Simulation summary

An iron-for-cobalt substitution in Co2Pd (P-3m1) (1 in every 18 substituted) was studied in LDA, where its a equals 2.564 angstrom, its c-axis lattice parameter equals 6.151 angstrom, its average bond length at the dopant site (12 nearest neighbors) equals 2.536 angstrom and its relative variation of the volume per atom equals 0.148 %. Within r2SCAN+D3(BJ), ordered MoS0.75Se1.25 (P3m1) is found to have an a of 3.251 angstrom and a c-axis lattice parameter of 25.50 angstrom. An antimony-for-selenium substitution (next to 2 Hf and 1 Pt) in HfPtS2Se2 (Pm) (1 in every 8 substituted) was studied in r2SCAN+D3(BJ), where its a equals 6.001 angstrom, its lattice constant b equals 3.617 angstrom, its c-axis lattice parameter equals 6.063 angstrom, its average bond length at the dopant site (3 nearest neighbors) equals 2.941 angstrom and its relative variation of the volume per atom equals 0.566 %. Within r²SCAN, GeSi5 (Cmc21) is found to have an a of 3.853 angstrom, a lattice constant b of 10.78 angstrom and a c-axis lattice parameter of 12.73 angstrom. N3VZr2 (P-3m1) was studied in GGA-PBEsol (remark: doubtful), where its a equals 3.136 angstrom and its c-axis lattice parameter equals 7.526 angstrom. A thin film exposing the (001) face of O2Zr (around 8 Å in thickness) was studied in GGA-PBEsol, where its a equals 6.864 angstrom, its lattice constant b equals 6.864 angstrom, its mean nearest-neighbor separation equals 2.006 angstrom and its distance between the outermost atomic planes equals 6.428 angstrom. A mercury-for-thallium substitution in S2ScTl (P63/mmc) (1 in every 8 substituted) was studied in r²SCAN, where its a equals 3.780 angstrom, its c-axis lattice parameter equals 14.93 angstrom, its average bond length at the dopant site (6 nearest neighbors) equals 3.192 angstrom and its relative variation of the volume per atom equals -0.446 %. Within GGA-PBEsol, rutile CrO2 is found to have an a of 4.394 angstrom, a c-axis lattice parameter of 2.890 angstrom, a mass per unit volume of 4.998 g cm⁻³, a mean nearest-neighbor separation of 1.884 angstrom and a smallest interatomic separation of 1.884 angstrom. In experiments on it, a = 4.42 Å (rutile) and the density is 4.89 g/cm³ (tetragonal, 298 K). A lead-for-indium substitution (next to 1 In and 3 Te) in ordered In0.75Ga0.25Te0.5Se0.5 (P3m1) (1 in every 12 substituted) was studied in r2SCAN+D3(BJ), where its a equals 4.123 angstrom, its c-axis lattice parameter equals 17.22 angstrom, its average bond length at the dopant site (4 nearest neighbors) equals 2.954 angstrom and its relative variation of the volume per atom equals 1.077 %. Within GGA-PBEsol, an antimony-for-selenium substitution (site 3 of 5) in ordered Cd0.2Zn0.8Se (R3m) (6.67% Sb doping) is found to have an a of 4.056 angstrom, a c-axis lattice parameter of 50.20 angstrom, an average bond length at the dopant site (4 nearest neighbors) of 2.562 angstrom and a relative variation of the volume per atom of 1.465 %. As2CdSn (R-3m) was studied in GGA-PBEsol, where its a equals 3.973 angstrom, its c-axis lattice parameter equals 19.61 angstrom, its mass per unit volume equals 7.081 g cm⁻³, its mean nearest-neighbor separation equals 2.816 angstrom and its smallest interatomic separation equals 2.816 angstrom. When As2CdSn (chalcopyrite, I-42d) is measured, the density is 5.716 g/cm³ (X-ray). HfS6Zr2 (P-3m1) was studied in r²SCAN, where its a equals 4.702 angstrom, its c-axis lattice parameter equals 9.150 angstrom, its mass per unit volume equals 5.245 g cm⁻³, its mean nearest-neighbor separation equals 2.555 angstrom and its smallest interatomic separation equals 2.526 angstrom.